Simulation summary

formula & case & functional & remark & result \\
\hline
graphene-supported Sb_3 cluster & lowest heaped or upright form & r²SCAN+rVV10 & - & minimum Sb–Sb distance within the cluster 2.70 Å; shortest distance to a surface C atom 3.70 Å; total Bader charge of the cluster 0.03 e; Σm_Hirshfeld over the cluster atoms (spin only) 1.0 μ_B; E$_{adh}$, frozen free-cluster reference (positive = bound) 0.36 eV \\
Sb2/H-Si(111), with one H on every top Si atom & lowest flat-lying form & r²SCAN+rVV10 & - & minimum Sb–Sb distance within the cluster 2.48 Å; shortest distance to a surface H atom 3.15 Å; total Bader charge of the cluster 0.03 e; Σm_Hirshfeld over the cluster atoms (spin only) 0.0 μ_B; E$_{adh}$, frozen free-cluster reference (positive = bound) 0.21 eV \\
Sb_2 on clean α-Al$_{2}$O$_{3}$(0001) & lowest heaped or upright form & r²SCAN+rVV10 & the heaped form may be barely stable, or a saddle & minimum Sb–Sb distance within the cluster 2.46 Å; shortest distance to a surface Al atom 2.88 Å; total Bader charge of the cluster 0.03 e; Σm_Hirshfeld over the cluster atoms (spin only) 0.0 μ_B; E$_{adh}$, frozen free-cluster reference (positive = bound) 0.48 eV \\
Sb cluster with 6 atoms on Mo(110) & lowest heaped or upright form & r²SCAN+rVV10 & - & minimum Sb–Sb distance within the cluster 2.74 Å; shortest distance to a surface Mo atom 2.69 Å; total Bader charge of the cluster -1.25 e; Σm_Hirshfeld over the cluster atoms (spin only) 0.0 μ_B; E$_{adh}$, frozen free-cluster reference (positive = bound) 14.00 eV \\
a 4-atom Sb cluster on bare TiN(100) & lowest flat-lying form & r²SCAN+rVV10 & - & minimum Sb–Sb distance within the cluster 2.83 Å; shortest distance to a surface Ti atom 2.99 Å; total Bader charge of the cluster -1.21 e; Σm_Hirshfeld over the cluster atoms (spin only) 0.0 μ_B; E$_{adh}$, frozen free-cluster reference (positive = bound) 4.58 eV \\